DFT results

PBE predicts that Sr2ZrRuO6 in P4/mmm has a formation energy from the elements of -2.48 eV per atom.

PBE+U gives Li3VRuO5 in P-1 a formation energy from the elements of -2.15 eV per atom.